First-principles data

Q: What does DFT (LDA) give for an NbOI2-type monolayer of NbOI2 (at -2% strain along the metal-oxygen chain axis with the other axis held, relaxed from a polar start) (remark: the same calculation in r2SCAN+rVV10 missed its lab check; it has no polar well)?
A: The polar displacement of the metals along the metal-oxygen chain axis is 0.000 Å.